Relaxed structures from a DFT study of one impact of a neutral 35 eV Ar atom on initially bare Si(100), with buckled dimers (p(2×2)), after adding 10.2 Cl per nm²; incident along the normal, aimed at a point 0.1 Å from the highest Si atom, on a line that passes 1.85 Å from Cl 1.0 Å above the top and 0.10 Å from Si at the top

They can include metastable forms, forms that only their symmetry keeps from distorting, and reference structures, such as a clean host or a free molecule. Many lattices were held, and may come from another functional. Learned potentials proposed many of the starting structures, and made any amorphous part.

A slab after an impact (22 Cl, 32 H and 143 Si atoms), relaxed in r2SCAN with the first 64 atoms held:
197
Lattice="10.8715 10.8715 0 -10.8715 10.8715 0 0 0 29.7" pbc="T T F"
H -1.903 3.509 2
H 3.515 3.532 2.007
H -0.791 4.621 2
H 4.622 4.638 2.007
H -4.622 6.233 2.007
H 0.791 6.251 2
H -3.515 7.339 2.007
H 1.903 7.362 2
H -7.338 8.945 2
H 3.533 8.945 2
H -1.92 8.968 2.007
H 8.951 8.968 2.007
H -6.227 10.056 2
H -0.814 10.074 2.007
H 4.644 10.056 2
H 10.057 10.074 2.007
H -10.057 11.669 2.007
H -4.644 11.687 2
H 0.814 11.669 2.007
H 6.227 11.687 2
H -8.951 12.775 2.007
H -3.533 12.798 2
H 1.92 12.775 2.007
H 7.338 12.798 2
H -1.903 14.381 2
H 3.515 14.404 2.007
H -0.791 15.492 2
H 4.621 15.51 2.007
H -4.622 17.105 2.007
H 0.791 17.123 2
H -3.515 18.211 2.007
H 1.903 18.234 2
Si 0 0 2.928
Si -2.718 2.718 2.928
Si 2.718 2.718 2.928
Si -5.436 5.436 2.928
Si 0 5.436 2.928
Si 5.436 5.436 2.928
Si -8.154 8.154 2.928
Si -2.718 8.154 2.928
Si 2.718 8.154 2.928
Si 8.154 8.154 2.928
Si -5.436 10.872 2.928
Si 0 10.872 2.928
Si 5.436 10.872 2.928
Si -2.718 13.589 2.928
Si 2.718 13.589 2.928
Si 0 16.307 2.928
Si -1.359 1.359 4.287
Si -4.077 4.077 4.287
Si 1.359 4.077 4.287
Si -6.795 6.795 4.287
Si -1.359 6.795 4.287
Si 4.077 6.795 4.287
Si -9.513 9.513 4.287
Si -4.077 9.513 4.287
Si 1.359 9.513 4.287
Si 6.795 9.513 4.287
Si -6.795 12.231 4.287
Si -1.359 12.231 4.287
Si 4.077 12.231 4.287
Si -4.077 14.948 4.287
Si 1.359 14.948 4.287
Si -1.359 17.666 4.287
Si 0.006 2.723 5.643
Si -2.716 5.432 5.631
Si -5.435 8.157 5.639
Si -0.005 8.153 5.63
Si 5.434 8.16 5.64
Si -8.161 10.884 5.627
Si -2.716 10.861 5.645
Si 2.712 10.884 5.626
Si 8.155 10.857 5.644
Si -5.431 13.58 5.637
Si 0.008 13.594 5.641
Si 5.439 13.581 5.639
Si -2.719 16.309 5.626
Si -0.002 19.025 5.631
Si 2.715 5.434 5.653
Si 2.714 16.306 5.654
Si -1.347 4.093 6.988
Si -4.089 6.767 6.983
Si 1.354 6.827 6.994
Si -1.354 9.497 6.999
Si -6.783 9.554 6.97
Si 4.085 9.557 6.974
Si -9.511 12.225 7
Si -4.088 12.209 6.996
Si 1.366 12.227 6.998
Si 6.783 12.205 6.993
Si -6.804 14.915 6.998
Si 4.067 14.918 7
Si -1.34 14.977 6.975
Si -4.093 17.64 6.983
Si 1.36 17.701 6.997
Si -1.353 20.368 7.002
Si -2.723 8.119 8.329
Si -8.15 8.237 8.315
Si 2.711 8.237 8.309
Si 0.011 10.867 8.348
Si -2.698 13.589 8.278
Si 8.165 13.567 8.294
Si -5.458 16.282 8.337
Si 5.412 16.287 8.341
Si -2.726 18.989 8.328
Si 0.005 5.464 8.355
Si -10.863 10.867 8.354
Si -5.457 10.875 8.395
Si 5.414 10.882 8.396
Si -8.132 13.538 8.384
Si 2.739 13.539 8.387
Si 0.006 16.342 8.355
Si 4.036 6.849 9.607
Si -6.823 6.853 9.627
Si -1.352 12.252 9.648
Si -4.061 14.892 9.639
Si 6.79 14.879 9.638
Si 1.379 4.075 9.661
Si -1.364 6.813 9.732
Si -4.09 9.457 9.673
Si 6.775 9.456 9.671
Si -9.446 9.6 9.746
Si 9.508 12.226 9.675
Si 1.385 14.957 9.66
Si -1.365 17.687 9.735
Si 1.415 9.594 9.752
Si -6.794 12.207 9.85
Si 4.075 12.209 9.857
Si -2.747 10.864 10.937
Si 0 2.743 10.991
Si -2.765 5.377 10.985
Si 2.73 5.475 10.971
Si 5.402 8.117 11.031
Si 0.046 8.208 11.029
Si 8.106 10.834 10.978
Si 0.014 13.616 10.99
Si -2.749 16.253 11.014
Si 2.726 16.352 10.982
Si 0.049 19.091 11.015
Si -5.457 8.127 11.061
Si -5.359 13.58 11.123
Si 5.485 13.598 11.153
Si -8.159 10.897 11.32
Si 2.721 10.882 11.318
Si 4.604 4.613 12.164
Si -4.564 6.248 12.158
Si 4.571 15.505 12.231
Si -4.566 17.138 12.153
Si -1.486 3.981 12.329
Si -1.209 9.738 12.26
Si 9.67 9.71 12.297
Si -1.463 14.844 12.347
Si 1.258 6.729 12.373
Si -4.068 12.093 12.445
Si 6.782 12.101 12.448
Si 1.252 17.608 12.366
Si 1.381 1.671 12.581
Si 4.046 9.241 12.577
Si -6.831 9.273 12.578
Si 1.407 12.542 12.571
Si -0.456 0.644 13.633
Si 0.055 5.128 13.592
Cl -2.242 8.526 13.566
Si -0.425 11.502 13.631
Si -2.281 13.053 13.638
Si 8.572 13.069 13.621
Si 0.085 15.991 13.604
Cl -2.049 19.284 13.648
Si 2.95 7.423 13.814
Si 5.38 10.745 13.812
Si -5.492 10.768 13.821
Si 2.917 18.347 13.809
Si 1.753 3.58 14.09
Si 1.797 14.455 14.1
Si 3.626 5.064 14.201
Cl -4.162 6.285 14.201
Cl -4.269 17.317 14.204
Si 3.643 16.01 14.317
Cl 4.047 12.036 14.729
Cl -6.767 12.157 14.683
Cl -0.605 5.928 15.373
Cl -4.55 9.934 15.436
Cl 6.43 9.942 15.373
Cl -0.578 16.731 15.411
Cl -0.199 10.675 15.502
Cl 8.111 13.618 15.55
Cl 10.614 10.804 15.551
Cl -2.798 13.594 15.556
Cl 2.314 19.274 15.553
Cl 2.457 8.215 15.652
Cl 1.406 2.924 16.021
Cl 1.353 13.657 15.96
Cl 4.45 4.773 16.06
Si 4.242 16.025 16.627
Cl -5.362 6.654 17.183
Cl 5.029 14.265 17.283
Cl 2.513 16.371 17.658
